Formula & Case & Method & Remark & Initial-state chemical shift of the O 1s binding energy from its mean in the defect-free film [eV] & O 1s binding energy shift in the initial-state approximation, relative to the same atom without the defect [eV] \\
\hline
low-density amorphous InGaZnO$_{4}$ (4.75 g/cm³) & O atom (bonded to 1 In, 1 Ga and 1 Zn; 3.61 Å from the defect) at interstitial H (charge -1; as a hydroxyl; nearest metals Ga at 2.4 Å, Zn at 2.5 Å, In at 2.5 Å, Zn at 3.0 Å and In at 3.0 Å) & r²SCAN & not checked against measurements; a learned potential made the glass; it may ionize in a larger cell; metals trap two of the electrons, and in HSE06 such forms are almost never as stable as charge +1; without the cell's charged background, about 0.2 eV higher per unit of positive charge; with the core hole its sign may differ & 0.04 & -0.03 \\